First-principles data

* NdCuO2 (space group R-3m), compare: mixture: PBE against the same mixture E(compound) − E(competing-phase mixture) in DFT-PBE -8 meV/atom
* B2O3 (space group Fdd2, #43): r2SCAN density 2.16 g/cm³, E_hull (compound itself excluded from the hull) 36 meV/atom, cohesion energy 6.69 eV per atom; vs experiment: B2O3 (amorphous): density = 1.844 g/cm³ (298 K, glass, 18-25 C); B2O3 (phase not stated): cohesive energy = 748.81 kcal/mol (single crystal, 0 K)
* Cs6PtSeI2 (space group P4mm, #99): DD-r²SCANH with spin-orbit coupling DD-r²SCANH Eg(min. direct) − Eg(fundamental) 0.04 eV
* Cu2FeGeS4 (space group P-4m2, #115): r2SCAN net magnetic moment μ 0.00 μ_B/atom
* MnO (space group I-4m2, #119): r2SCAN density 4.61 g/cm³, cohesion energy 4.95 eV per atom; vs experiment: MnO (Fm-3m): density = 5.4 g/cm³ (298 K), cohesive energy = 915.1 kJ/mol (enthalpy of atomisation at 298 K)
* VBr4 (space group P2/m, #10): r²SCAN+rVV10 (remark: the magnetic order is undecided) net magnetic moment μ 0.20 μ_B/atom
* Ca4PNCl2 (space group R-3m): r²SCAN+rVV10 density 2.65 g/cm³, E_hull (compound itself excluded from the hull) 86 meV/atom, cohesion energy 4.33 eV per atom
* Pd2HgSn3 (space group R3m, #160): r2SCAN rigidity modulus 20.8 GPa, elastic modulus (E) 57.9 GPa
* Ba3Te4 (space group Immm, #71): PBE density 5.05 g/cm³, E_hull (compound itself excluded from the hull) 96 meV/atom, cohesion energy 3.65 eV per atom
* double perovskite Ca2ScSbO6: r2SCAN net magnetic moment μ 0.00 μ_B/atom
* CaGeN2 (space group I-42d, #122): r²SCAN+rVV10 K0 129 GPa
* Y2RhPt5 (space group P4/mmm): PBE mean atomic volume 17.3 Å3/atom
* UOs2P2 (space group I4/mmm, #139): r2SCAN density 14.30 g/cm³, E_hull (compound itself excluded from the hull) 47 meV/atom, cohesion energy 6.37 eV per atom, DOS at EF 0.32 per eV per atom
* Cu2Ni2MnF10 (space group P42/mnm): HSE06 computed direct gap Eg^dir 2.85 eV, density 4.66 g/cm³
* CaMn2As2 (space group P-3m1, #164): r²SCAN+rVV10 net magnetic moment μ 0.00 μ_B/atom
* VTcBr2Cl4 (space group C2/m): r²SCAN+U+rVV10 E_form -1.10 eV per atom
* CaPd2P2 (space group I4/mmm, #139): r2SCAN computed band gap 0.00 eV; vs experiment: band gap = 0 eV (ThCr2Si2 type, a metal, no gap)
* Na2PdCl5 (space group P-1, #2), treated as non-magnetic: r2SCAN computed band gap 1.15 eV
* MnTiO2F4 (space group P1, #1): r²SCAN+U net magnetic moment μ 0.00 μ_B/atom
* Hg3O2(TeO3) (space group P3m1): r²SCAN+rVV10 density 9.12 g/cm³, E_hull (compound itself excluded from the hull) 156 meV/atom, cohesion energy 2.68 eV per atom
* BeCl2 (space group Fdd2), no spin: PBE density 1.73 g/cm³, cohesion energy 3.66 eV per atom; vs experiment: BeCl2 (phase not stated): density = 1.89 g/cm³, cohesive energy = 1058.1 kJ/mol (298 K, enthalpy of atomisation at 298.15 K)
* TiOCl (space group Pmmn, #59): r²SCAN+U density 3.07 g/cm³, E_hull (compound itself excluded from the hull) -63 meV/atom; vs experiment: density = 3.14 g/cm³ (298 K)
* CaBe4SiAs2 (space group R-3m, #166): r²SCAN+rVV10 K0 84 GPa
* cotunnite-type ZrO2 (space group Pnma, #62): r²SCAN+rVV10 E_form -3.74 eV per atom; vs experiment: ZrO2 (monoclinic, P21/c): formation enthalpy = -1080 kJ/mol, or -3.73 eV/atom (298 K)